Computed values

the gas-phase reaction SiF3(OiPr) → SiF3(OH) + propene was studied in PBE0-D3(BJ), where its magnitude of the transition state's imaginary frequency equals 1202 cm-1, its C-H distance in the transition state (breaking bond) equals 1.233 Å, its O-C distance in the transition state (breaking bond) equals 2.193 Å and its O-H distance in the transition state (forming bond) equals 1.478 Å.

AlF2I(ads) → AlFI(ads) + F(ads) on NiAl(110) with mixed Al/Ni termination was studied in harmonic transition-state theory on optB88-vdW//rev-vdW-DF2 (remark: the same calculation in rev-vdW-DF2 missed its lab check on barriers; a bond is so stretched that an adsorbate may be little more than its pieces), where its log10 of the forward rate constant in s⁻¹ (200 °C) equals 5.6, its log10 of the forward rate constant in s⁻¹ (300 °C) equals 6.8 and its log10 of the forward rate constant in s⁻¹ (400 °C) equals 7.7.

the wet-etch step in which H3PO4 in water breaks the In-N bond of the InN cluster model In(OH)2(H2O)-NH2 (plus 3 explicit H2O, etchant conc. 1 M, route beginning with attachment of the incoming group to the metal) was studied in ωB97M-V/C-PCM//B3LYP-D4 (remark: this method missed its lab check; includes the metal's uptake of water; the metal may hold too few waters), where its Gibbs energy of the reactant complex relative to the separated reactants (25 °C) equals -34.1 kJ/mol, its Gibbs energy of the first transition state relative to the separated reactants (In-O forms, 25 °C) equals -35.9 kJ/mol, its Gibbs energy of the intermediate relative to the separated reactants (with the bond whole and a new group other than water on the metal, 25 °C) equals -84.4 kJ/mol, its Gibbs energy of the second transition state relative to the separated reactants (In-N breaks, 25 °C) equals -17.5 kJ/mol and its Gibbs energy of the product complex relative to the separated reactants (25 °C) equals -59.6 kJ/mol.

Within rev-vdW-DF2, PtSi(011) surface [Pnma, orthorhombic] (outer planes as cut: Pt2/Si2/Si2/Pt2 at depths of 0.0/0.9/1.9/2.7 Å, axes: 5.7 × 3.6 × 6.0 Å) (remark: not checked against measurements) is found to have a work function of 5.20 eV. Measurements on PtSi (Pnma) find a work function of 5.4 eV (300 K).

monoclinic Hf0.5Zr0.5O2, space group P21/c, doped with strontium (3.12% of cation sites) and containing 1.56% compensating oxygen vacancies (lattice-matched to the polar phase's (001) plane under -1% biaxial strain, own minimum-energy orientation, cation disorder from a single Zr16Hf15SrO63 SQS) was studied in r2SCAN+rVV10, where its monoclinic angle equals 98.1 degrees, its volume per cation site equals 34.24 Å³ and its mean in-plane stress (positive if tensile) equals -5.1 GPa.

Within optB88-vdW//rev-vdW-DF2, the reaction CH3NH2* → CH2NH2* + H* on Si/Ti-terminated C54-TiSi2(131) (axes a < b < c) (remark: the same calculation in rev-vdW-DF2 missed its lab check) is found to have an activation barrier from the adsorbed reactant of 1.02 eV and an energy of the transition state relative to the gas-phase reactant of -0.64 eV.

Within r2SCAN+rVV10, ferroelectric orthorhombic (Pca2_1) Hf0.5Zr0.5O2 with 1.56% uncompensated oxygen vacancies (per O site) ((111) film, εxx = εyy = -2%, single SQS cell (Hf16Zr16O63)) (remark: not checked against measurements) is found to have a lattice constant a of 5.202 Å, a lattice constant b of 5.007 Å and a lattice constant c of 5.021 Å.

the gas-phase dissociative ionization e⁻ + SiH2(OMe)2 → SiH(OMe)2⁺ + H + 2 e⁻ was studied in ωB97M-V//ωB97X-D3(BJ) (remark: not checked against measurements), where its thermochemical threshold energy at 0 K equals 10.29 eV.

Within r²SCAN, an O-on-N antisite defect next to a Si-site vacancy in Si2N2O [Cmc21, orthorhombic] (charge +1, atom: Si with 2 O at 1.62 to 1.63 Å and 2 N at 1.71 to 1.73 Å, 1.6 Å from the defect) is found to have a Bader charge of Si (ground state) of 3.16 e and a change in the Bader charge of Si (from the perfect crystal) of 0.03 e.

Within RPBE, substitutional W on the Al site at the Σ3 (112)[1-10] symmetric tilt grain boundary of CsCl-type RuAl (1 solute atom per 0.87 nm²) (remark: not checked against measurements) is found to have a Rice-Wang change in the work of separation per solute atom (negative if embrittling) (solute at its most stable site on either fracture surface) of 0.26 eV.

the reaction Si(CH3)3(N(C(CH3)(NCH3))(CH3))* → Me-amd* + Si(CH3)3* on Ir(111) (Me-amd: N,N'-dimethylacetamidinate) was studied in rev-vdW-DF2 (remark: not checked against measurements), where its reaction energy (each species adsorbed separately) equals -1.03 eV.

A free-standing (110) slab, 1.06 nm thick, of IrAl [Pm-3m, cubic] (5-atomic-layer slab, ordered F adsorption on the top side at a coverage of 7.9 × 10¹⁴ atoms/cm²) was studied in RPBE on rescaled r2SCAN geometries, where its density of states at the Fermi level (per atom of the conductor) equals 0.311 states/(eV atom).

Within r2SCAN+rVV10, Al impurity replacing Hf at the 180° DW on (100) in the polar o-phase (Pca2_1) of Hf0.5Zr0.5O2 (tetragonal pattern continued through the wall, zero offset of the polar layers, cation order of alternating c planes, one defect (q = -1) per 51 Å² of wall, located at (0, 0, 0) in the cell of the nonpolar parent) is found to have a shortest bond of Al (at its best place at the wall) of 1.89 Å, a Bader charge of Al (at its best place at the wall) of 2.59 e, a shortest bond of Al (in its preferred domain) of 1.89 Å and a Bader charge of Al (in its preferred domain) of 2.59 e.

CH2NH2* dissociation to CH2NH* + H* at the (111) surface of nickel was studied in r2SCAN+rVV10//rev-vdW-DF2 (remark: the same calculation in rev-vdW-DF2 missed its lab check), where its activation barrier from the adsorbed reactant equals 1.14 eV.

C on Si's site next to interstitial H in β-Si3N4 [P63/m] (charge 0, spin 1/2, about Cs symmetry, nucleus: Si with 4 N at 1.73 Å, 4.87 Å from the atom with the most spin, mean of 2 alike) was studied in DD-PBE0 on HSE06 geometries (remark: this charge is never the stable one), where its net spin on the atom (in its Voronoi cell) equals 0.001 electrons.

Ag at an interstitial site in rutile SnO2 [P42/mnm, tetragonal] (chemical potentials referenced to the elemental phases) was studied in r2SCAN with HSE06 band edges (remark: a lower state may be missing; not checked against measurements), where its formation energy with Fermi level in mid gap equals 3.22 eV and its most stable charge with Fermi level in mid gap equals 2 e.